With r2SCAN+rVV10, we obtain for polar orthorhombic (Pca21) Hf0.5Zr0.5O2 with Ca on 3.12% of the cation sites and compensating vacancies on 1.56% of the O sites ((111) film at 0% biaxial strain, one quasi-random Zr16Hf15CaO63 cell, uniform polarization reversal with oxygen crossing the cation planes, through Pbcm) (remark: this method missed its lab check; real films switch at far lower fields) an intrinsic coercive field for forward switching, from the steepest slope of the energy path of 17.7 MV/cm and a homogeneous-switching coercive field from the path's steepest slope, backward of 16.5 MV/cm. Calculations on an O atom (bonded to 2 Ga and 1 Zn; 2.94 Å from the defect) at an O vacancy holding two H (charge +2; as one H on metal and a hydroxyl; the missing O was bonded to 3 Ga; nearest metals Ga at 1.8 Å, Ga at 1.9 Å, Ga at 2.2 Å, Ga at 3.4 Å and Ga at 3.7 Å) in amorphous Ga-Zn mixed oxide with a molar Ga-to-Zn ratio of 5:1 with r²SCAN (remark: not checked against measurements; a learned potential made the glass; without the cell's charged background, about 0.2 eV higher per unit of positive charge; with the core hole its sign may differ) yield an initial-state O 1s core-level binding energy shift relative to the O average in the defect-free film of 0.72 eV and an O 1s binding energy shift in the initial-state approximation, relative to the same atom without the defect of 0.54 eV.